Simulation summary

Task: estimate the r²SCAN result for LaAu2PdGa2 (P-3m1).
Answer: atomic volume 20.0 Å^3/atom

Task: estimate the PBEsol result for ZrCrAl6 (P4/mmm, no. 123).
Answer: net magnetization 0.20 μB/atom

Q: What does r²SCAN give for Ta2O5 (C2/m, no. 12) (remark: doubtful: it relaxed to a cell whose proportions differ from the given one's by over 8%)?
A: The theoretical E_gap is 3.61 eV.
In experiments on Ta2O5 (phase not stated), the band gap is 4.2 eV (300 K).

Q: What does PET-OMat-S (machine-learned potential) give for Cu4Al (I4/m, no. 87)?
A: The atomic volume is 12.2 Å^3/atom.

Task: estimate the r²SCAN result for Co3CuAl3 (R3m, no. 160) (uniaxially strained by +3% along [0001], zero transverse strain).
Answer: theoretical E_gap 0.00 eV

Task: estimate the HSE06 result for Mo10B4AsP (I422, no. 97) (+1% strain applied along the [100] axis).
Answer: theoretical E_gap 0.00 eV

Task: estimate the HISS result for Fe3As2O8 (P-1, no. 2) (+2% (001) biaxial strain, out-of-plane dimension fixed).
Answer: net magnetization 0.92 μB/atom

Task: estimate the HSE06 result for TiRu5Al4 (P4/mmm) (at 10 GPa).
Answer: theoretical E_gap 0.00 eV